DFT results

Sc3CSeF (P21/m) by r²SCAN -> avg. Bader vol. (Sc) 12.8 Å^3, avg. Bader vol. (C) 18.2 Å^3, avg. Bader vol. (Se) 29.1 Å^3, avg. Bader vol. (F) 11.7 Å^3
(NH4)2HgCl4·H2O (Pbam) by r²SCAN+rVV10 -> mean Bader charge on nitrogen atoms -1.16 e, mean Bader charge on hydrogen atoms 0.52 e, mean Bader charge on mercury atoms 0.91 e, mean Bader charge on oxygen atoms -1.24 e, mean Bader charge on chlorine atoms -0.63 e
AcZn2VN4 (I-42m) by r²SCAN -> Zn 3d orbital occupancy per atom 9.9, occupied Zn 3d band center relative to the valence band maximum -6.51 eV, Ac 6d orbital occupancy per atom 1.5, occupied Ac 6d band center relative to the valence band maximum -3.19 eV, Ac 5f orbital occupancy per atom 0.5, occupied Ac 5f band center relative to the valence band maximum -2.76 eV
Zr4Ru2Rh (R-3m) by r²SCAN -> theoretical energy band gap 0.0 eV
Pt2AuIn2 (P4/mbm) by r²SCAN -> Pt–In nearest-neighbor distance 2.69 angstrom, Pt–Au nearest-neighbor distance 2.83 angstrom
Ba10Ge7O3 (P-6m2) by r²SCAN -> reflectance (λ = 450 nm) 35 %, reflectance (λ = 550 nm) 35 %, reflectance (λ = 633 nm) 28 %, reflectance (λ = 650 nm) 28 %
La2Mn2Ni15 (R-3m) by r²SCAN -> first-neighbor distance r(Ni–Ni) 2.40 angstrom, first-neighbor distance r(Mn–Mn) 2.50 angstrom, La–Ni nearest-neighbor distance 3.00 angstrom
Tl3La2BiS6 (C2/m) by r²SCAN shifted to the HSE06 gap+SOC -> RI at 589 nm (along b) 3.53, n (λ = 589 nm, E at 53° to a) 3.58, 589 nm refractive index for polarization 35° off the c-axis 3.73